Computed values

Calculations on Hf on Al's site in alpha-Al2O3 (R-3c) (net spin 0 μB at charge -1 and 1 μB at charge -2) with DD-r2SCAN yield a (-1/-2) charge transition level above the VBM of 9.10 eV and a (-1/-2) charge transition level below the CBM of 1.05 eV.
Calculations on C on O's site in MgAl2O4 spinel (Fd-3m) with G₀W₀@r2SCAN + r2SCAN relaxation energies (remark: the host's gap may be too narrow; not converged with the cell's size; not checked against measurements) yield a (-1/-2) charge transition level above the VBM of 6.23 eV.
With HISS, we obtain for a $\mathrm{Au_{Si}}$ center in 4H-SiC (at the h site of Si, total magnetic moment 3 μ_B for q = 0 and 2 μ_B for q = -1) (remark: this method missed its lab check) an acceptor ionization energy (0/-1) of 1.84 eV and a (0/-1) charge transition level below the CBM of 1.84 eV.
With DD-RSH-CAM, we obtain for a $\mathrm{Ir_{Al}}$ center in AlAs (remark: spin-orbit coupling matters here, and is left out; less sure for a partly filled d or f shell) a (+1/0) charge transition level above the VBM of 0.74 eV, a donor ionization energy (+1/0) of 1.49 eV, an acceptor ionization energy (0/-1) of 1.53 eV and a (0/-1) charge transition level below the CBM of 0.71 eV.
With dielectric-dependent range-separated hybrid r2SCAN, we obtain for Ge_S in free-standing monolayer 1T-HfS$_2$ (remark: such values missed their lab check) an acceptor ionization energy (0/-1) of 2.23 eV, a (0/-1) charge transition level below the CBM of 0.83 eV, a Fermi-level position of the 0/-1 charge-state transition, with the vacuum level as zero of -5.27 eV, a (-1/-2) charge transition level above the VBM of 2.59 eV, a (-1/-2) charge transition level below the CBM of 0.46 eV and a Fermi-level position of the -1/-2 charge-state transition, with the vacuum level as zero of -4.90 eV.
With r2SCAN with HSE06 band edges, we obtain for a $\mathrm{H_{N}}$ center in AlN (remark: a charge may not be stable; the host's gap may be too narrow) a (-1/-2) charge transition level above the VBM of 5.35 eV and a (-1/-2) charge transition level below the CBM of 0.24 eV.
With HSE06, we obtain for As on B's site in h-BN (P63/mmc) (remark: a charge may not be stable; the host's gap may be too narrow) a (+2/+1) charge transition level above the VBM of 0.62 eV, a (+2/+1) charge transition level below the CBM of 4.89 eV, a (+1/0) charge transition level above the VBM of 0.85 eV and a donor ionization energy (+1/0) of 4.66 eV.
With DD-r2SCAN, we obtain for a $\mathrm{C_{O}}$ center in monoclinic HfO$_2$ (P2$_1$/c) (4-coordinate O site, mean O–Hf bond length 2.20 Å, spin-only moments 1 μB (charge +1) and 0 μB (charge 0), charge +1 in a higher-lying local minimum) (remark: one charge is never the lowest (negative U)) a (+1/0) charge transition level above the VBM of 3.35 eV and a donor ionization energy (+1/0) of 3.23 eV.
Calculations on a $\mathrm{C_{P}}$ center in InP with DD-RSH-CAM + a hydrogenic model with r2SCAN's band mass (remark: this method missed its lab check) yield an acceptor ionization energy (0/-1) of 0.04 eV and a (0/-1) charge transition level below the CBM of 1.41 eV. Experimentally, InP (F-43m) has a defect level above the valence band of 41.3 meV, or 0.0413 eV (for C, acceptor, P site) and a defect level above the valence band of 0.04 eV (for C, acceptor).
With DD-r2SCAN, we obtain for Li on Zn's site in InGaZnO4 (P2/m) (with its cations ordered, net spin 2 μB at charge +1 and 1 μB at charge 0) a (+1/0) charge transition level above the VBM of 0.85 eV and a donor ionization energy (+1/0) of 3.24 eV.
Calculations on Bi on In's site in free-standing monolayer InSe with dielectric-dependent range-separated hybrid r2SCAN (remark: such values missed their lab check) yield an acceptor ionization energy (0/-1) of 2.91 eV, a (0/-1) charge transition level below the CBM of 0.27 eV and a Fermi-level position of the 0/-1 charge-state transition, with the vacuum level as zero of -4.04 eV.
Calculations on a $\mathrm{B_{O}}$ center in C-type Dy$_2$O$_3$ with G₀W₀@r2SCAN + r2SCAN relaxation energies (remark: a charge may not be stable; the host's gap may be too narrow; not converged with the cell's size; not checked against measurements; 4f levels left out) yield a (-1/-2) charge transition level above the VBM of 5.56 eV and a (-2/-3) charge transition level above the VBM of 5.56 eV.
With r²SCAN, we obtain for amorphous gallium zinc oxide (1:5 Ga:Zn) with one O replaced by N (oxygen site, original nearest neighbors: Ga 1.81 Å, Zn 1.86 Å, Zn 1.92 Å) (remark: a learned potential made the glass; not checked against measurements, and a related check on crystals missed; one site in one model; includes a lasting rearrangement of the glass) a (+1/-1) charge transition level above the VBM of 1.08 eV.
Calculations on Cl atom adsorbed on the surface of a freestanding 1T-SnS$_2$ monolayer with r2SCAN+rVV10 with spin–orbit coupling (remark: one charge is never the lowest in HSE06 (negative U); such values missed their lab check) yield a (+1/0) charge transition level above the VBM of 1.25 eV, a donor ionization energy (+1/0) of 0.70 eV, a Fermi-level position of the +1/0 charge-state transition, with the vacuum level as zero of -5.86 eV, an acceptor ionization energy (0/-1) of 1.39 eV, a (0/-1) charge transition level below the CBM of 0.57 eV and a Fermi-level position of the 0/-1 charge-state transition, with the vacuum level as zero of -5.72 eV.
Calculations on a $\mathrm{W_{Ga}}$ center in GaP (minimum-energy configuration at every charge state) with r²SCAN (remark: not checked against measurements) yield a (+1/0) charge transition level above the VBM of 0.82 eV, a shift per unit pressure of the (+1/0) defect level measured from the valence band edge, E$_T$ − E$_V$ of -15 meV/GPa and a pressure coefficient of the energy separation from the (+1/0) level up to the CBM of -5 meV/GPa.
Calculations on a $\mathrm{Nb_{i}}$ center in Si (total spin moment of 2 μB in the +1 charge state and 1 μB in the 0 charge state) with HISS (remark: this method missed its lab check) yield a (+1/0) charge transition level above the VBM of 0.85 eV and a donor ionization energy (+1/0) of 0.57 eV. Experimentally, Si (Fd-3m) has a defect level above the valence band of 0.62 eV (for Nb, donor, interstitial) and a defect level below the conduction band of 0.62 eV (single crystal, for Nb, donor, interstitial, DLTS).